| Crystal | Space group | Case | Theory | Remark | Result |
|---|---|---|---|---|---|
| Rh(hfac)(CO)2* on Rh(100) | - | hfac: hexafluoroacetylacetonate | rev-vdW-DF2 | this method missed its lab check | adsorption energy (negative if bound) -4.26 eV; formation energy (against Rh(s), CH4(g), H2O(g), HF(g) and H2(g)) 9.83 eV |
| silylated SiO2 (α-cristobalite, (101) face) with 2.4 –OSi(CH₃)₃ and 2.4 residual OH per nm² | - | C atom (in a molecule with no bond to the surface; bonded to 2 H and 2 C; one of 2 alike) of intact adsorbed BuNH2, adsorbed at an areal density of 0.61/nm² | r²SCAN+rVV10 | one of several forms of this termination | bond length C-H 1.10 Å; bond length C-C 1.52 Å; height above the adsorbate-free surface's top heavy atom 0.0 Å |
| gas-phase Si(CH3)2(OCH3)2 + Al(CH3)3 ligand-exchange product complex before dissociation into Si(CH3)3(OCH3) and Al(CH3O)(CH3)2 | - | multiplicity: singlet | r²SCAN-D4//ωB97X-D3(BJ) | not checked against measurements | enthalpy at 298 K relative to the separated reactants -117.1 kJ/mol |
| cubic GaP | - | Cl substituting for P, M_tot = 1 μ_B at q = +1, M_tot = 0 μ_B at q = 0 | DD-r²SCAN | one charge is never the lowest (negative U); one vibration describes it poorly; from an extrapolated curve; such barriers missed their lab check, and real ones can be far lower | classical capture barrier from the configuration-coordinate curves (hole capture at charge 0) 0.00 eV |
| the aqueous oxidation of the Ge-H bond of GeH2(SiH3)-H (a cluster model of SiGe) by peracetic acid with HF | - | 3 further explicit waters, etchant at 1 mol/L, its parts already together, one-step oxidation | LC-ωPBE-D3(BJ)/SMD//B3LYP-D4 | this method missed its lab check; the change with temperature is unreliable; B3LYP-D4 and ωB97M-V disagree, so the saddle may be misplaced; ωB97M-V's barriers for Ge and SiGe are far above those from measured etch rates | log10 of the Eyring rate per bond in s⁻¹ (80 °C, 1 mol/L of preassociated etchant) -10.2 |
| Si(110), with one H on each top Si atom | - | etch step (*Si)(*SiH)2Si• + XeF2(g) → (*Si)(*SiH)2SiF + XeF(g) (the dangling bond taking F from XeF2), 1.25 nm² cell | RPBE//r²SCAN+rVV10 | not checked against measurements; other bonds change too | reaction energy (from the separated reactants to the separated products) -2.95 eV; reaction energy (from the separated reactants to the adsorbed products, before desorption) -5.42 eV; desorption energy of the gaseous product 2.47 eV |
| CH3C(CH)(CH3)NH2 + O → CH3C(C)(CH3)NH2 + OH reaction with all species adsorbed on W(110) | - | - | rev-vdW-DF2 | not checked against measurements | reaction energy (each species adsorbed separately) 0.57 eV |
| VN | P-6m2 | Zn migration by the vacancy mechanism, on N's site, paired with a vacancy of N | r2SCAN | a structure wasn't relaxed in its final electronic state | Bader charge of Zn (at the transition state) -0.54 e; magnetic moment of Zn (at the transition state) 0.11 μB; relaxation volume (at the transition state) 14.3 Å³; shortest Zn-V distance (at the transition state) 2.17 Å; shortest Zn-N distance (at the transition state) 2.66 Å |
| monoclinic HfO2 | - | defect pair of the N interstitial and Sn substituting for Hf, global-minimum configuration found for each charge state | HSE06 | the supercell may bias an open shell's anisotropy; not checked against measurements | change in formation energy at a hydrostatic volume change of -1.5% (charge 0) 45 meV; change in formation energy at a hydrostatic volume change of +1.5% (charge 0) -57 meV; change in formation energy at -2% biaxial strain in the (001) plane (charge 0) 322 meV; change in formation energy at +2% biaxial strain in the (001) plane (charge 0) -280 meV; change in formation energy at -1% strain under uniaxial stress along [100] (charge 0) -37 meV; change in formation energy at +1% strain under uniaxial stress along [100] (charge 0) 37 meV |
| hafnon (HfSiO4) | - | Cu interstitial | r²SCAN with HSE06 band edges | a lower state may be missing; less sure for a partly filled d or f shell; the carriers may be the host's own; the host's gap may be too narrow | transition level above valence band (+2/+1) 2.08 eV; transition level below conduction band (+2/+1) 5.17 eV; transition level above valence band (+1/-1) 5.63 eV; transition level below conduction band (+1/-1) 1.61 eV |
| isolated slab with 6 metal-atom layers built from bulk P21/c HfO2 in the (-111) orientation | - | with 2 H2O taken up on each face, doped with 1 Al for Hf and 1 interstitial H per 44 Å² cell, dopants in the outermost cation layer | r²SCAN+rVV10 | this method missed its lab check | segregation energy from the film's middle (negative if favorable) -0.853 eV per Al |
| aqueous oxidation of the Ge-Ge bond of Ge(OGeH3)3-GeH3 (a cluster model of germanium under its native oxide) by HO2⁻ | - | 3 extra explicit H2O, [etchant] = 1 M, multistep oxidation, not the lowest path found | LC-ωPBE-D3(BJ)/SMD//B3LYP-D4 | this method missed its lab check; rough, as a constrained structure stands in for a saddle; ωB97M-V's barriers for Ge and SiGe are far above those from measured etch rates | Gibbs energy barrier at 25 °C (largest rise from the reactants or any minimum reached first) 127.8 kJ/mol |
| interstitial H atom in the vicinity of the a-ZrO2/a-Al2O3 interface | - | 4.2 Å from interface 2 in a-ZrO2, bonded to 1 O for q = +1 and to 2 Zr for q = -2 | HSE06 | one site in one model | net spin moment (charge state +1) 0.00 μB; length of the H atom's shortest bond, to O (charge state +1) 0.967 Å; intrinsic atomic orbital (IAO) charge of the H atom (charge state +1) 0.38 e |
| parallel bilayer of H-WTe2 on GaS in AbbA BcB stacking | - | stacking notation starts at the bottom, capitals mark anions, common in-plane lattice imposed on the layers | rev-vdW-DF2 with spin-orbit coupling | not checked against measurements | computed band gap 0.70 eV |
| wurtzite GaN | P63mc | F on N's site next to In on Ga's site, charge +1, spin 1/2, about Cs symmetry, nucleus: In with 3 N at 2.12 Å, part of the defect and with the most spin | r²SCAN on HSE06 geometries | this charge is never the stable one | quadrupole coupling eQVzz/h of ¹¹⁵In 229 MHz; net spin on the atom (in its Voronoi cell) 0.311 electrons |
| amorphous In-Ga-Zn oxide (In:Ga:Zn = 1:1:2) | - | O atom (bonded to 1 In, 1 Ga and 1 Zn at 1.85 to 2.10 Å) (the lower in coupling of 2 such), defect-free, quenched sample 7 | LAK on r²SCAN geometries | such values missed their lab check; a learned potential made the glass | quadrupole coupling C_Q of ¹⁷O 4.98 MHz |
| solid Ti(C5H4tBu)(C5H7N2)Cl2 (C5H7N2 has SMILES Cc1cc(C)[n-]n1) | - | molecular solid, P-1, 2 f.u. per primitive cell | r²SCAN-D4//rev-vdW-DF2 | the same calculation in rev-vdW-DF2 missed its lab check on differences between like compounds | static sublimation energy (no vibrations) 115.4 kJ/mol; sublimation enthalpy at 298 K 110.1 kJ/mol; D4 dispersion part of the static sublimation energy 68.6 kJ/mol |
| splitting of Si(CH3)2(OH)–OSiH3 (a cluster mimicking low-k organosilica) at the Si–O bond by HF and H3O⁺ acting together in water | - | extra explicit H2O: 3, etchant: 1 mol/L, preassociated, pathway: direct, no adduct | PBE0-D3(BJ)/SMD//B3LYP-D4 | this method missed its lab check | Gibbs energy of the transition state relative to the separated reactants (Si-F forms, Si-O breaks and 2 H transfers, 25 °C) 87.9 kJ/mol |
| gas-phase ion-pair formation e⁻ + SeMe(SMe) → SeMe⁻ + SMe⁺ (rearranged) + e⁻ | - | - | CCSD(T)//ωB97X-D3(BJ) | not checked against measurements | thermochemical threshold energy at 0 K 8.52 eV |
| cubic Sc2O3 | Ia-3 | defect pair of N substituting for O and Al substituting for Sc, defect charge 0, C1 point symmetry | r2SCAN | - | bond length N-Al (at the defect) 1.976 Å; mean distance from Al to 4 O neighbours (for the defect's Al) 1.976 Å; net spin moment 1 μB |
| diamond (C) | - | defect pair of Mg on a lattice site and As on a lattice site, charge +1, atom: As with 6 C at 1.86 to 2.32 Å and 1 Mg at 2.21 Å, part of the defect | PBEsol ΔSCF on r²SCAN geometries | such values missed their lab check; one k-point can split like atoms by about 0.3 eV | core-level As 3d binding-energy shift (relative to As on C's site at charge +1) -0.89 eV |
| SiH2I2 adsorbed on bare hexagonal La2O3(0001) | - | coverage 0.83 per nm², reacted: split into SiH2I (on La and O) and I (on La), 1 I-Si bond opened | RPBE-D3//r²SCAN+rVV10 | not checked against measurements; other products may be lower | reactive adsorption energy from the gas (negative if exothermic) -2.26 eV |
| Zn-S bond-breaking step in wet etching of ZnS (modeled by the Zn(OH)(H2O)2-SH cluster) by liquid water | - | +3 explicit H2O, pure H2O, hydrolysis | PBE0-D3(BJ)/SMD//B3LYP-D4 | this method missed its lab check; the metal has fewer neighbors than in many solids, so may react far more easily than its film; the metal may hold too few waters; ωB97M-V's barriers on metals are below measured ones | Gibbs energy barrier at 25 °C (largest rise from the reactants or any minimum reached first) 69.7 kJ/mol; log10 of the Eyring rate per bond in s⁻¹ (25 °C, in pure water) 0.6 |
| dissociative electron capture by Fe(CO)4(PF3) in the gas phase giving Fe(CO)4 + PF3⁻ | - | - | B2GP-PLYP-D3(BJ)//ωB97X-D3(BJ) | not checked against measurements; the double hybrid and the other functionals disagree; a ground state's spin is unsure; spin-contaminated | thermochemical threshold energy at 0 K 3.76 eV |
| a-Ga2O3 | - | O atom (bonded to 3 Ga at 1.87 to 1.91 Å) (the higher in coupling of 2 such), quenched, defect-free, sample ID 5 | r²SCAN with semicore states | such values missed their lab check; a learned potential made the glass | quadrupole coupling C_Q of ¹⁷O 5.84 MHz |
| gas-phase dissociation Sc(NMe2)3⁻ → Sc(NMe2)2⁻ + NMe2 | - | - | ωB97M-V//ωB97X-D3(BJ) | not checked against measurements | dissociation energy at 0 K 3.31 eV |
| an interstitial O2 molecule in amorphous In-Zn oxide (In:Zn = 1:1) | - | at a site beside a void where it rests at charge 0 as a triplet O2 molecule, with O bonded to no metal, and O bonded to In at 2.41 Å, In at 2.62 Å | HSE06 (relaxed in HSE06) | a learned potential made the glass; not checked against measurements, and a related check on crystals missed; one site in one model | transition level below conduction band (0/-2) 0.44 eV |
| W_Al at the NiAl(110)//Ru(0001) CSL interface | - | lowest-energy site, 1 solute per 0.93 nm², 8:15 coincidence of surface cells, 30° rotation, Ru strained -0.2% and -2.2% | r2SCAN | an idealized interface, with no sites tried inside the Ru | shortest W-Ru distance from the solute 2.38 Å; shortest W-Ni distance from the solute 2.46 Å; shortest W-Al distance from the solute 2.81 Å; Bader charge of the W solute 0.62 e; Voronoi volume of the W solute 12.8 Å³ |
| bare AlN(0001) with a (2×2) Al adatom reconstruction | - | reaction Si2H6(g) → SiH3* + SiH3* (dissociative adsorption; SiH3 goes to the Al adatom and SiH3 to the Al rest atom) at an adatom and the nearest rest atom (bare Al and bare Al), computational cell spanning 1.00 nm^2 | r²SCAN+rVV10 | - | zero-point correction to the adsorption energy before reaction 0.02 eV |
| luzonite Ga3AlAs4 | P-43m | C substituting for Ga, alloy with an ordered atomic arrangement | r2SCAN | - | Bader charge of the C atom (defect charge +1) -0.83 e; Bader charge of the C atom (defect charge 0) -0.71 e; Bader charge of the C atom (defect charge -1) -0.97 e |
| V_Ga near the interface of pseudomorphic Al0.25Ga0.75N on GaN(0001) | - | interface 2: N-polar GaN(000-1) in contact with Al0.25Ga0.75N, site 1.0 Å into Al0.25Ga0.75N with 4 N neighbours | TASK | one site in one model; one charge is only metastable; the defect moves or rebonds away from this site; a broken-symmetry spin state; the same calculation in HSE06 missed its lab check | transition level above valence band of GaN (+2/+1) -0.39 eV |
| HfZrO4 | Pc | W substituting for Hf, polar orthorhombic phase, Hf and Zr in alternate (001) planes, charge 0, spin 1, about C1 symmetry, nucleus: O with 1 W at 2.08 Å, 2 Zr at 2.14 to 2.26 Å and 1 Hf at 2.26 Å, 2.08 Å from the atom with the most spin | HSE06 | - | isotropic ¹⁷O hyperfine coupling a 0.95 MHz; axial ¹⁷O hyperfine coupling b (A∥ = a + 2b) 2.63 MHz; quadrupole coupling eQVzz/h of ¹⁷O -2.64 MHz; field-gradient asymmetry η 0.39; net spin on the atom (in its Voronoi cell) 0.059 electrons; net p spin on the atom (in its PAW sphere) 0.014 electrons |